With r2SCAN, we obtain for Sr₃LaMg₄ in P4/mmm, no. 123 a bulk modulus of 23 GPa.
With r²SCAN+rVV10, we obtain for Y4CuTe3 in R-3m a formation energy of -1.19 eV per atom.
Calculations on MnGa₇Al₂₄N₃₂ in Cm, no. 8 with r²SCANh yield a calculated band gap of 1.37 eV.
Calculations on Fe3Rh in P63/mmc with r2SCAN yield a density of 8.72 g/cm³, an energy above competing phases of 175 meV/atom, a cohesive energy of 4.85 eV/atom and a states at Fermi level of 0.61 per eV per atom.
With r2SCAN, we obtain for the (116) VIr₂ surface in I4₁/amd, no. 141 a surface energy of 2.62 J/m².
With r2SCAN, we obtain for interstitial B in GdInO3 in P63cm a volume that one added B atom takes up of 16.7 Å³ and a change of the cell's net moment with one B atom added of 0.04 μB.
Calculations on Bi₃Se₄ in R3̄m, no. 166 with RPBE (remark: on (0001)) yield a double layer's capacitance in RPBE of 12.4 μF/cm² and a potential of zero charge in RPBE of -0.35 V.
Calculations on B2 HfOs with r2SCAN yield a magnetic moment of 0.00 μB per atom.
Calculations on LuIn₂ in Cmmm, no. 65 with r2SCAN yield a calculated band gap of 0.00 eV.
Calculations on the (001) surface of NbRhSi in Pnma with r2SCAN yield a surface energy of 2.91 J/m².
With r2SCAN, we obtain for a neutral C vacancy in WMoC2 in Pmm2 a change of the net moment by a vacancy of 0.00 μB.
With HSE06, we obtain for Ba₂MgTi₃O₉ in P4/mmm, no. 123 a calculated least direct gap of 3.55 eV.
With r2SCAN, we obtain for CoNiSi₄ in R3̄m, no. 166 a magnetic moment of 0.00 μB per atom.
With a search for hops corrected in HSE06 (with a learned potential, which alone relaxed some or all structures), we obtain for Lu₃B₅O₁₂ in Pmna, no. 53 (ion: Cu, by: interstitial, directions: 1) a migration barrier for interstitial Cu along the easiest path, by HSE06 of 3.09 eV.
With DD-RSH-CAM with spin-orbit coupling, we obtain for MgHgS₂ in P4̄m2, no. 115 a calculated band gap of 2.63 eV.
With r²SCAN+rVV10, we obtain for interstitial C in TlTb5Te4 in I4/m (remark: 4f moments left out) a binding energy of one added C atom of -1.69 eV, a volume that one added C atom takes up of 13.7 Å³ and a change of the cell's net moment with one C atom added of 0.00 μB.
With r²SCAN+rVV10, we obtain for the (151) Ag₅Hg surface in Cmmm, no. 65 a work function of 4.37 eV.
With HSE06, we obtain for BaSr₃Sn₄O₁₂ in Pm, no. 6 a calculated band gap of 3.29 eV.
With r²SCAN+rVV10, we obtain for CuSbSe in Pnma, no. 62 a density of 6.00 g/cm³, an energy above competing phases of 19 meV/atom, a cohesive energy of 3.36 eV/atom and a states at Fermi level of 0.03 per eV per atom.
With HSE06, we obtain for Sr₃LaNb₃O₁₂ in R3, no. 146 a calculated band gap of 4.82 eV.
Calculations on ScZr2Ni in Cmcm with r2SCAN yield a magnetic moment of 0.00 μB per atom.
Calculations on LiBiMgO₄ in Imma, no. 74 with HSE06 yield a calculated least direct gap of 2.30 eV.
Calculations on the (101̄4) HfTiCN surface in R3m, no. 160 with BEEF-vdW, on RPBE's structures yield an adsorption energy of H by BEEF-vdW of 0.10 eV, an adsorption energy of OH by BEEF-vdW of -1.12 eV and an adsorption energy of H less that of OH by BEEF-vdW of 1.22 eV.
With r²SCAN+rVV10, we obtain for the (010) Sr₄GaSb surface in Pnma, no. 62 a surface energy of 0.67 J/m².